First-principles data

crystal  symmetry  system  method  average nearest-neighbor distance ⟨dNN⟩ [Å]  shortest Ta–X distance (X in the first shell) [Å]  longest Ta bond length in the first coordination shell [Å]
TaNb2Co2Al7  #8  +1.5% uniaxial strain along [010], other dimensions held  r2SCAN meta-GGA  2.636  2.654  2.904